## CuGaSiSe4 (I-4), neutral Si vacancy, 35-atom cell, from the pure elements
SevenNet-0 (machine-learned potential) results
defect formation enthalpy ΔHf: 2.0 eV